## LuScTa2O8 in P2
LDA results
mean atomic volume: 11.6 A^3/atom

## Re<sub>3</sub>Al<sub>2</sub>Si<sub>4</sub> in No. 5
PET-MAD-S 1.6 (machine-learned potential) results
mean atomic volume: 13.3 A^3/atom